crystal & symmetry & case & functional & ¹³C Fermi contact term a [MHz] & b(¹³C) (where A∥ = a + 2b) [MHz] & atomic spin population (Voronoi partitioning) [electrons] \\
\hline
cubic diamond (C) & - & substitutional osmium, charge -1, spin 1/2, about C3v symmetry, nucleus: C with 4 C at 1.49 to 1.56 Å, 2.7 Å from the atom with the most spin, mean of 3 alike & DD-PBE0 on HSE06 geometries & 15.4 & 1.17 & 0.022 \\
4H-CSi & P6$_{3}$mc & mercury dopant on a silicon site, 4H polytype, charge +1, spin 3/2, on the hexagonal site of Si, about C3v symmetry, nucleus: C with 3 Si at 1.86 Å and 1 Hg at 2.19 Å, with the most spin, mean of 4 alike & DD-PBE0 on HSE06 geometries & 8.77 & 11.7 & 0.414 \\